Relaxed structures from a DFT study of the gas-phase silylation NbI5 + SiH2Cl2 → Nb(SiHCl2)I4 + HI

They can include metastable forms and fragments. Learned potentials proposed many of the starting structures.

A free molecule (2 Cl, 1 H, 4 I, 1 Nb and 1 Si atoms, singlet), relaxed in ωB97X-D3(BJ):
9
pbc="F F F"
Nb 0.604 0.764 0.554
Cl 0.018 -0.192 -2.168
Si -0.81 -1.097 -0.474
H -0.449 -2.524 -0.482
Cl -2.852 -1.161 -0.626
I 0.816 1.221 3.079
I 2.193 2.351 -0.75
I 2.149 -1.375 0.603
I -1.668 2.013 0.264
